{"compound": "trigonal SnReSe4", "space_group": "P-3m1", "system": "2 GPa", "method": "rev-vdW-DF2", "lattice constant a [Å]": 3.672, "lattice constant c [Å]": 11.40, "density [g/cm³]": 7.743, "mean distance to the nearest neighbour [Å]": 2.621, "shortest distance from Sn to its first shell of neighbours [Å]": 2.690, "longest distance from Sn to its first shell of neighbours [Å]": 2.690}
{"compound": "monoclinic CuAl7", "space_group": "C2/m", "system": "3 GPa", "method": "PBEsol", "lattice constant a [Å]": 9.594, "lattice constant b [Å]": 5.557, "lattice constant c [Å]": 4.763, "density [g/cm³]": 3.498, "mean distance to the nearest neighbour [Å]": 2.725, "shortest distance from Cu to its first shell of neighbours [Å]": 2.708}
{"compound": "trigonal ScAlO3", "space_group": "P3m1", "system": "10 GPa", "method": "PBEsol", "lattice constant a [Å]": 3.105, "lattice constant c [Å]": 5.990, "density [g/cm³]": 3.981, "mean distance to the nearest neighbour [Å]": 1.883, "mean distance from the Al site to its 7 nearest neighbours [Å]": 2.216, "lab value": "ScAlO3 (perovskite, Pnma) at ambient pressure: density 4.28 g/cm³"}
{"compound": "tetragonal Fe3Co2", "space_group": "I4/mmm", "system": "biaxially strained by +1.5% in the (001) plane", "method": "PBEsol", "lattice constant a [Å]": 2.841, "lattice constant c [Å]": 13.81, "density [g/cm³]": 8.504, "mean distance to the nearest neighbour [Å]": 2.435, "shortest distance from Co to its first shell of neighbours [Å]": 2.434, "longest distance from Co to its first shell of neighbours [Å]": 2.436}
{"compound": "hexagonal Mn3IrAl3Sn", "space_group": "P-6m2", "system": "biaxially strained by -0.8% in the (0001) plane", "method": "PBE", "lattice constant a [Å]": 5.342, "lattice constant c [Å]": 4.582, "density [g/cm³]": 8.165, "mean distance to the nearest neighbour [Å]": 2.633, "shortest distance from Ir to its first shell of neighbours [Å]": 2.671, "longest distance from Ir to its first shell of neighbours [Å]": 2.754}
{"compound": "monoclinic Ti3PtSi4", "space_group": "Pm", "method": "PBEsol", "lattice constant a [Å]": 4.922, "lattice constant b [Å]": 3.716, "lattice constant c [Å]": 6.332, "density [g/cm³]": 6.469, "mean distance to the nearest neighbour [Å]": 2.463, "β of the conventional cell [°]": 91.59}
{"compound": "hexagonal Gd3Ni7BP", "space_group": "P6_3/mmc", "method": "PBE+U", "lattice constant a [Å]": 5.176, "lattice constant c [Å]": 14.77}
{"compound": "GaAl3N4", "space_group": "Cm", "method": "r2SCAN", "lattice constant a [Å]": 10.08, "lattice constant b [Å]": 6.249, "lattice constant c [Å]": 7.393, "density [g/cm³]": 4.030, "mean distance to the nearest neighbour [Å]": 1.893, "β of the conventional cell [°]": 133.0}